Calculated properties

Within r2SCAN+rVV10, Ge-doped m-Hf0.75Zr0.25O2 (P21/c), 3.12 cat% Ge (stress-free, Hf23Zr8GeO64 SQS supercell, one configuration) is found to have a Bader charge of Ge (average) of 2.51 e, a Bader charge of Hf (average) of 2.72 e, a Bader charge of Zr (average) of 2.69 e and a Bader charge of O (average) of -1.35 e.